YBiO2F2 (P-4m2, tetragonal), neutral native O interstitial, 24-atom simulation cell, with respect to the elemental phases
functional: SevenNet-0 (machine-learned potential)
E_form: 1.13 eV

ordered NbW0.5Mo0.5 (P4/mmm, tetragonal), neutral Mo-site vacancy, 32-atom simulation cell, with respect to the elemental phases
functional: PET-OMat-S (machine-learned potential)
E_form: 3.02 eV